Computed values

| crystal | symmetry | case | functional | remark | result |
|---|---|---|---|---|---|
| pristine RuAl (110) facet | - | surface Ru atom (bonded to 6 Al and 4 Ru, and to Si of the adsorbate; 0.1 Å above the adsorbate-free surface's top heavy atom; one of 2 alike) beside intact adsorbed SiF2, at a coverage of 1.00/nm² | RPBE ΔSCF on r2SCAN+rVV10 geometries | its lab check passed, but had no case like this; its calibration, in a metal, may not carry over | BE(Ru 3d5/2) relative to the Fermi edge with single-line experimental calibration 278.76 eV |
| one Mn atom on free-standing pristine monolayer h-BN | - | where it lands | r2SCAN+rVV10 | - | q_Bader(Mn) 0.05 e; m_Hirshfeld(Mn) 5.01 μ_B; spin moment of the whole cell (N↑ − N↓) 5 μ_B; closest Mn–B distance 3.72 angstrom; closest Mn–N distance 3.73 angstrom |
| the reaction HI* + O* → OH* + I* on Mo(111) | - | - | harmonic transition-state theory on optB88-vdW//rev-vdW-DF2 | the same calculation in rev-vdW-DF2 missed its lab check on barriers | log10 of the forward rate coefficient in s⁻¹ per surface site at 200 °C, for unit coverages of the reactants 10.4; log10 of the forward rate coefficient in s⁻¹ per surface site at 300 °C, for unit coverages of the reactants 10.8; log10 of the forward rate coefficient in s⁻¹ per surface site at 400 °C, for unit coverages of the reactants 11.1; common logarithm of the rate constant of the back reaction in s⁻¹ per site, at 300 °C and unit coverages -4.6 |
| amorphous InGaZnO4 of low density (5.24 g/cm³) | - | O atom (bonded to 2 In and 1 Zn; 2.51 Å from the defect) at interstitial H (charge -1; as a hydroxyl; nearest metals Ga at 2.4 Å, Zn at 2.5 Å, Zn at 2.5 Å, In at 2.6 Å and In at 3.1 Å) | HSE06 on r2SCAN geometries | such values missed their lab check; a learned potential made the glass; metals trap two of the electrons, and in HSE06 such forms are almost never as stable as charge +1; includes a lasting rearrangement of the glass; the sign means little, as η is near 1 | ¹⁷O C_Q 3.84 MHz |
| Br/Si(100), coverage 1.7 Br nm⁻², adsorbed on the clean p(2×2) buckled-dimer reconstruction | - | 1.18 nm² surface cell | r2SCAN+rVV10 | - | mean QTAIM (Bader) atomic charge of added Br bonded to 1 Si -0.69 e; mean Br-Si bond length for added Br bonded to 1 Si 2.238 angstrom |
| a-Si3N4 with 4.3 NH2/nm² and 4.3 NH/nm² | - | reaction N-H* + Ru(EtCp)2 → N-Ru(EtCp)* + EtCpH (Ru(EtCp)2 = bis(ethylcyclopentadienyl)ruthenium) at a full inhibitor layer of acetylacetone (enol) (bound by Hacac + NH2* → C5H7O2* + NH3; 3.4 per nm²), 1.16 nm² supercell, gas pressure 10 Pa | transition-state theory on HSE06-D3(BJ)//r2SCAN+rVV10 | not checked against measurements; from a constrained structure, not a true saddle; its edge-sharing tetrahedra may be unusually reactive; one patch of a glass that a learned potential made; the final products' energy is unknown; the slab has a lower form; with estimated vibrations | log10 of the net rate per site in s⁻¹ at 150 °C, for this reaction in the absence of competing ones -72.0; log10 of the net rate per site in s⁻¹ at 250 °C, for this reaction in the absence of competing ones -58.5; log10 of the net rate per site in s⁻¹ at 350 °C, for this reaction in the absence of competing ones -49.4 |
| wurtzite GaN | P63mc | Ge substituting for N (Ge_N), net magnetization 1 μB (q = 0), 0 μB (q = -1) | HSE06 + one-dimensional multiphonon theory | other routes probably dominate; such values missed their lab check badly, and real capture can be far faster | direct multiphonon-emission cross section for conduction-band electron capture at room temperature, q = 0 9.8e-22 cm²; direct multiphonon-emission cross section for conduction-band electron capture at 150 K, q = 0 4.4e-22 cm²; direct multiphonon-emission cross section for conduction-band electron capture at 450 K, q = 0 2.4e-21 cm²; electron capture coefficient Cn at room temperature by direct multiphonon capture, initial charge state 0 2.6e-14 cm³/s; Eσ for electron capture near 300 K, initial charge state q = 0 0.05 eV |
| Ru | P63/mmc | Cr at an Ru lattice site, (0001)⟨11-20⟩ edge dislocation,, slip vector 1/3⟨11-20⟩, slip plane (0001), line sense along ⟨1-100⟩, linear defect density 1 per 9.3 Å | GGA-PBEsol | the same calculation in r2SCAN missed its lab check in other metals | segregation energy to the dislocation, sign chosen so that positive means attraction 0.38 eV |